{"formula": "gaseous OBr2", "case": "name: oxygen dibromide", "xc": "binary-encounter-Bethe (BEB) theory on G0W0 levels//ωB97X-D3(BJ)", "remark": "not checked against measurements", "k_ion (Maxwellian electrons, kBT = 2 eV) [m³/s]": 2.5e-16, "k_ion (Maxwellian electrons, kBT = 3 eV) [m³/s]": 2.2e-15, "k_ion (Maxwellian electrons, kBT = 5 eV) [m³/s]": 1.4e-14, "k_ion (Maxwellian electrons, kBT = 10 eV) [m³/s]": 7.1e-14}
{"formula": "gaseous B(NMe2)2", "case": "name: bis(dimethylamido)boron", "xc": "binary-encounter-Bethe (BEB) theory on G0W0 levels//ωB97X-D3(BJ)", "remark": "not checked against measurements", "k_ion (Maxwellian electrons, kBT = 2 eV) [m³/s]": 9.5e-16, "k_ion (Maxwellian electrons, kBT = 3 eV) [m³/s]": 5.5e-15, "k_ion (Maxwellian electrons, kBT = 5 eV) [m³/s]": 2.9e-14, "k_ion (Maxwellian electrons, kBT = 10 eV) [m³/s]": 1.4e-13}
{"formula": "gaseous CrO2Br", "case": "name: bromodioxochromium", "xc": "binary-encounter-Bethe (BEB) theory on G0W0 levels//ωB97X-D3(BJ)", "remark": "not checked against measurements", "k_ion (Maxwellian electrons, kBT = 2 eV) [m³/s]": 1.5e-16, "k_ion (Maxwellian electrons, kBT = 3 eV) [m³/s]": 1.6e-15, "k_ion (Maxwellian electrons, kBT = 5 eV) [m³/s]": 1.2e-14, "k_ion (Maxwellian electrons, kBT = 10 eV) [m³/s]": 6.4e-14}
{"formula": "gaseous TiFCl2", "case": "name: dichlorofluorotitanium", "xc": "binary-encounter-Bethe (BEB) theory on G0W0 levels//ωB97X-D3(BJ)", "remark": "not checked against measurements", "k_ion (Maxwellian electrons, kBT = 2 eV) [m³/s]": 1.7e-16, "k_ion (Maxwellian electrons, kBT = 3 eV) [m³/s]": 1.7e-15, "k_ion (Maxwellian electrons, kBT = 5 eV) [m³/s]": 1.3e-14, "k_ion (Maxwellian electrons, kBT = 10 eV) [m³/s]": 7.3e-14}
{"formula": "gaseous HfCl3(OEt)", "case": "name: trichloro(ethoxo)hafnium", "xc": "binary-encounter-Bethe (BEB) theory on Hartree-Fock orbitals with an ωB97M-V threshold", "remark": "not checked against measurements", "k_ion (Maxwellian electrons, kBT = 2 eV) [m³/s]": 2.4e-16, "k_ion (Maxwellian electrons, kBT = 3 eV) [m³/s]": 2.6e-15}
{"formula": "gaseous ScCl2(NiPr2)", "case": "name: dichloro(diisopropylamido)scandium", "xc": "binary-encounter-Bethe (BEB) theory on Hartree-Fock orbitals with an ωB97M-V threshold", "remark": "not checked against measurements", "k_ion (Maxwellian electrons, kBT = 2 eV) [m³/s]": 6e-16, "k_ion (Maxwellian electrons, kBT = 3 eV) [m³/s]": 4.8e-15, "k_ion (Maxwellian electrons, kBT = 5 eV) [m³/s]": 3.2e-14, "k_ion (Maxwellian electrons, kBT = 10 eV) [m³/s]": 1.8e-13}
{"formula": "gaseous Mo(NtBu)Me2", "case": "name: (tert-butylimido)dimethylmolybdenum", "xc": "binary-encounter-Bethe (BEB) theory on G0W0 levels//ωB97X-D3(BJ)", "remark": "not checked against measurements", "k_ion (Maxwellian electrons, kBT = 2 eV) [m³/s]": 1.1e-15, "k_ion (Maxwellian electrons, kBT = 3 eV) [m³/s]": 7.3e-15, "k_ion (Maxwellian electrons, kBT = 5 eV) [m³/s]": 4.2e-14, "k_ion (Maxwellian electrons, kBT = 10 eV) [m³/s]": 2e-13}
{"formula": "gaseous CoCl(tmeda)", "case": "name: chloro(tetramethylethylenediamine)cobalt", "xc": "binary-encounter-Bethe (BEB) theory on G0W0 levels//ωB97X-D3(BJ)", "remark": "not checked against measurements", "k_ion (Maxwellian electrons, kBT = 2 eV) [m³/s]": 2e-15, "k_ion (Maxwellian electrons, kBT = 3 eV) [m³/s]": 1e-14, "k_ion (Maxwellian electrons, kBT = 5 eV) [m³/s]": 4.9e-14, "k_ion (Maxwellian electrons, kBT = 10 eV) [m³/s]": 2.2e-13}
{"formula": "gaseous TiCl3(NEt2)", "case": "name: trichloro(diethylamido)titanium", "xc": "binary-encounter-Bethe (BEB) theory on G0W0 levels//ωB97X-D3(BJ)", "remark": "not checked against measurements", "k_ion (Maxwellian electrons, kBT = 2 eV) [m³/s]": 5.1e-16, "k_ion (Maxwellian electrons, kBT = 3 eV) [m³/s]": 4.8e-15, "k_ion (Maxwellian electrons, kBT = 5 eV) [m³/s]": 3.4e-14, "k_ion (Maxwellian electrons, kBT = 10 eV) [m³/s]": 1.9e-13}
{"formula": "gaseous TaCl2Br3", "case": "name: tribromodichlorotantalum", "xc": "binary-encounter-Bethe (BEB) theory on G0W0 levels//ωB97X-D3(BJ)", "remark": "not checked against measurements", "k_ion (Maxwellian electrons, kBT = 2 eV) [m³/s]": 6.2e-16, "k_ion (Maxwellian electrons, kBT = 3 eV) [m³/s]": 5.5e-15, "k_ion (Maxwellian electrons, kBT = 5 eV) [m³/s]": 3.7e-14, "k_ion (Maxwellian electrons, kBT = 10 eV) [m³/s]": 1.8e-13}
{"formula": "gaseous GaMe3(thf)", "case": "name: trimethyl(tetrahydrofuran)gallium", "xc": "binary-encounter-Bethe (BEB) theory on Hartree-Fock orbitals with an ωB97M-V threshold", "remark": "not checked against measurements", "k_ion (Maxwellian electrons, kBT = 2 eV) [m³/s]": 6.4e-16, "k_ion (Maxwellian electrons, kBT = 3 eV) [m³/s]": 4.6e-15, "k_ion (Maxwellian electrons, kBT = 5 eV) [m³/s]": 2.9e-14, "k_ion (Maxwellian electrons, kBT = 10 eV) [m³/s]": 1.5e-13}
{"formula": "gaseous SnMe2F", "case": "name: fluorodimethyltin", "xc": "binary-encounter-Bethe (BEB) theory on G0W0 levels//ωB97X-D3(BJ)", "remark": "not checked against measurements", "k_ion (Maxwellian electrons, kBT = 2 eV) [m³/s]": 3.5e-16, "k_ion (Maxwellian electrons, kBT = 3 eV) [m³/s]": 2.5e-15, "k_ion (Maxwellian electrons, kBT = 5 eV) [m³/s]": 1.6e-14, "k_ion (Maxwellian electrons, kBT = 10 eV) [m³/s]": 8e-14}